First-principles data

According to PET-OMAD-S (machine-learned potential), trigonal Al3 As2 In1 N2 (P3m1, no. 156) (same cell size and shape as GaAl₃N₂As₂) (remark: without LO-TO splitting) has an ω_max(Γ) of 702 cm-1.
At the DFT (PBEsol) level, orthorhombic Ag3 Cu2 (Immm, no. 71) (remark: without LO-TO splitting) shows an ω_max(Γ) of 199 cm-1.